{"compound": "MgMnUO6", "space_group": "P42nm, No. 102", "method": "r2SCAN+U", "Mn quadrupolar coupling constant C_Q (absolute value) [MHz]": 15.6, "maximum manganese nuclear quadrupole resonance (NQR) frequency [MHz]": 4.56}